First-principles data

1. Sc2InGaAl2N6 (P4mm), 2 + 2 superlattice: GGA-PBEsol mean atomic volume 10.3 Å³ per atom
2. Ta2CN (P-6m2, #187), 4:4 superlattice: MACE-MPA-0 (machine-learned potential) mean atomic volume 11.2 Å³ per atom
3. Pb4GeCSn2 (P-4m2, #115), 1:1 superlattice: PET-OMAD-S (machine-learned potential) mean atomic volume 30.9 Å³ per atom
4. MnCdSn2N2P2 (P3m1), 1 + 1 superlattice: PET-OMat-S (machine-learned potential) mean atomic volume 19.4 Å³ per atom
5. LaScAg2O4 (P2/m, #10), 1:1 superlattice: GGA-PBEsol mean atomic volume 16.1 Å³ per atom
6. Ge3Sn (P3m1, #156): r2SCAN meta-GGA mean atomic volume 25.8 Å³ per atom
7. scandium tantalate (Cmmm, #65): GGA-PBE mean atomic volume 12.1 Å³ per atom
8. TaNbSe2Te2 (P3m1, #156): r2SCAN+D3(BJ) mean atomic volume 24.7 Å³ per atom